First-principles data

Calculations on the (001) surface of Ni2PtF8 (C2/m) (12.5 Å film) with DFT-HSE06 (remark: not the ground state) yield an electron affinity of 4.83 eV.
With HISS, we obtain for HfO2 (110) (Pca21) (3.6 Å slab) an electron affinity of 1.63 eV. Experimentally, HfO2 (phase not stated) has an electron affinity of 2.5 eV.
With DFT-PBEsol, we obtain for Ag2TeS (100) (Cmc21) (11.1 Å slab) an electron affinity of 4.57 eV.
Calculations on the (10-10) surface of NaTl2CrCl6 (P-3m1) (17.9 Å film) with DFT-HSE06 yield an electron affinity of 3.54 eV.
Calculations on the (100) surface of CdZn2Te3 (Cmc21) (19.7 Å film) with GAM yield an electron affinity of 3.69 eV.
With DFT (LDA), we obtain for the (100) surface of Sr2Cu2ZnO2S2 (I4/mmm) (7.9 Å film) an electron affinity of 3.85 eV.
With optB88-vdW, we obtain for the (100) surface of AuInTe2 (P21) (6.8 Å film) an electron affinity of 4.53 eV.
Calculations on a neutral Se-on-Sn antisite defect in a sheet of Hf2SnSe6 (36-atom simulation cell) with DFT-PBEsol yield an electron affinity of 5.35 eV.